According to MS-B86bl, Arᵢ× in tetragonal LaPt₂Zn₄ (space group #136) (28-atom host supercell, chemical potentials taken from the elemental phases) (remark: doubtful: it includes the strain energy of another functional's geometry) has a formation energy E_f of 5.91 eV.

At the HSE06 hybrid DFT level, V_Al× (site 1 of 6) in orthorhombic Al₆As₄GaP₃ (space group #44) (28-atom host supercell, chemical potentials taken from the elemental phases) (remark: doubtful: it includes the strain energy of another functional's geometry) shows a formation energy E_f of 4.81 eV.

At the DFT (PBEsol) level, V_Te× (site 3 of 4) in triclinic Pb₇Se₃Te₄ (space group #1) (42-atom host supercell, chemical potentials taken from the elemental phases) (remark: doubtful: it relaxed to a cell whose proportions differ from the given one's by over 8%) shows a formation energy E_f of 2.09 eV.

At the DFT (PBEsol) level, Co_Zn× (site 1 of 4) in tetragonal AgCo₂Zn₉ (space group #123) (48-atom host supercell, chemical potentials taken from the elemental phases) shows a formation energy E_f of 0.57 eV.

According to HSE06 hybrid DFT, a neutral Ge-on-Si antisite (site 7 of 7) in GeSi13 (space group P1) (42-atom cell, Ge-rich) (remark: doubtful: it includes the strain energy of another functional's geometry) has a formation energy E_f of 0.03 eV.

According to DFT (PBEsol), Al_P× (site 4 of 6) in triclinic Al₄BGaP₆ (space group #1) (24-atom host supercell, chemical potentials taken from the elemental phases) has a formation energy E_f of 4.02 eV.

According to BEEF-vdW, a neutral Fe vacancy in FeNiAs (space group P31m) (27-atom cell, from the pure elements) (remark: not the ground state; doubtful: it includes the strain energy of another functional's geometry) has a formation energy E_f of -0.22 eV.

At the DFT (PBEsol) level, a neutral Pt-on-Sn antisite (site 2 of 2) in Sn4PtS10 (space group P-3m1) (45-atom cell, from the pure elements) (remark: doubtful: it includes the strain energy of another functional's geometry) shows a formation energy E_f of -0.71 eV.

At the DFT-LDA level, a neutral H interstitial in Mg3Y2Si3N8 (space group Pm) (32-atom cell, from the pure elements) (remark: doubtful: it includes the strain energy of another functional's geometry) shows a formation energy E_f of 0.16 eV.

According to DFT (PBEsol), V_Te× in triclinic Ga₂HgSe₃Te (space group #1) (35-atom host supercell, chemical potentials taken from the elemental phases) has a formation energy E_f of 1.60 eV.

At the HSE06 hybrid DFT level, Cᵢ× in tetragonal Ca₂La₂Ru (space group #123) (30-atom host supercell, chemical potentials taken from the elemental phases) (remark: doubtful: it includes the strain energy of another functional's geometry) shows a formation energy E_f of -0.15 eV.

At the BEEF-vdW level, Nbᵢ× in tetragonal Nb₂O₇Sr₃ (space group #139) (24-atom host supercell, chemical potentials taken from the elemental phases) (remark: doubtful: it includes the strain energy of another functional's geometry) shows a formation energy E_f of 10.00 eV.

According to r²SCAN+SOC, V_Ge× (site 3 of 6) in rhombohedral ordered Ge₀.₇₅Si₀.₂₅ (space group #160) (Ge-rich case, periodic cell with 72 atoms) (remark: doubtful: it includes the strain energy of another functional's geometry) has a formation energy E_f of 2.93 eV.

At the PET-OMAD-S (machine-learned potential) level, Brᵢ× in tetragonal Br₂Cs₂I₄Nb (space group #139) (36-atom host supercell, chemical potentials taken from the elemental phases) shows a formation energy E_f of -0.14 eV.

According to GAM, V_N× in tetragonal HfN₂OZr (space group #107) (25-atom host supercell, chemical potentials taken from the elemental phases) has a formation energy E_f of 3.25 eV.

According to WC, a neutral Sb interstitial in hexagonal Li3Sb (space group P63/mmc) (under +2.4% of biaxial strain in the (0001) plane, 24-atom cell, Sb-rich) (remark: doubtful: it includes the strain energy of another functional's geometry) has a formation energy E_f of 0.82 eV.

At the HSE06 hybrid DFT level, V_Ca× (7-fold site) in hexagonal Bi₃Ca₅O₁₂ (space group #189) (40-atom host supercell, chemical potentials taken from the elemental phases) (remark: doubtful: it includes the strain energy of another functional's geometry) shows a formation energy E_f of 5.50 eV.

According to r²SCAN+D3(BJ)-ATM, Vac_C× in orthorhombic CV₃ (space group #59) (C-rich case, periodic cell with 32 atoms) (remark: doubtful: it includes the strain energy of another functional's geometry) has a formation energy E_f of 2.32 eV.

At the DFT-LDA level, V_Sn× (site 2 of 3) in monoclinic ordered Sn₀.₅Ge₀.₅ (space group #4) (Sn-rich case, periodic cell with 24 atoms) (remark: doubtful: it includes the strain energy of another functional's geometry) shows a formation energy E_f of 1.93 eV.

According to DFT-LDA, Sc_Y× in monoclinic Sc₄Y (space group #12) (Y-rich case, periodic cell with 30 atoms) (remark: doubtful: it includes the strain energy of another functional's geometry) has a formation energy E_f of 0.09 eV.

According to r2SCAN meta-GGA, V_Mg× (next to 1 Ca, 12 Mg and 1 Pd) in monoclinic CaMg₁₁Pd (space group #12) (52-atom host supercell, chemical potentials taken from the elemental phases) has a formation energy E_f of 0.97 eV.

At the r2SCAN meta-GGA level, Ga_Pd× (site 1 of 3) in trigonal Ga₂La₂NiPd₃ (space group #156) (32-atom host supercell, chemical potentials taken from the elemental phases) shows a formation energy E_f of 0.76 eV.

At the HSE06 hybrid DFT level, a neutral Au vacancy (5-fold site) in Ba2Au3InGa4 (space group P-4m2) (30-atom cell, from the pure elements) (remark: doubtful: it includes the strain energy of another functional's geometry) shows a formation energy E_f of 1.84 eV.

At the DFT-LDA level, Bᵢ× in trigonal Ag₅O₆Pb₂ (space group #162) (26-atom host supercell, chemical potentials taken from the elemental phases) (remark: doubtful: it includes the strain energy of another functional's geometry) shows a formation energy E_f of -3.32 eV.